Crystal; Space group; System; Method; Remark; Result
aluminium nitride (AlN); Fm-3m, No. 225; biaxially strained by -1% in the (001) plane; MEAM (force field); -; lowest zone-centre optic mode frequency (negative when imaginary) 380.5 1/cm
SrCaCr2Bi4; P4mm; -; rSCAN; "not the ground state; doubtful: it includes the strain energy of another functional's geometry"; formation enthalpy -0.39 eV per atom
SnGeSeTe; P4/mmm; -; PET-OMat-S (machine-learned potential); -; lowest zone-centre optic mode frequency (negative when imaginary) -123.0 1/cm
Al2Ga2P3As; Pm, No. 6; +0.8% [100] uniaxial strain; DFT (LDA); -; conduction-band effective mass 0.25 mₑ